Calculated properties

With transition-state theory on r2SCAN+rVV10 (no better than guessing on published processes), we obtain for the initial uptake of tricarbonyl(trimethylenemethane)ruthenium after the inhibitor (dimethylamino)trimethylsilane (100 Pa; a full layer wherever it stays) on bare Ru(0001) vs. a-Ta2O5 (4.7 OH/nm²) (precursor at 10 Pa) (remark: this method missed its lab check on sticking probabilities; first steps on ideal surfaces, not a film's selectivity; one patch of a glass that a learned potential made; the slab has a lower form; this approach missed its lab check on selectivity; uptake on Ru(0001) is rough) a base-10 logarithm of the uptake rate on Ru(0001) relative to Ta2O5 at 150 °C of 55.4.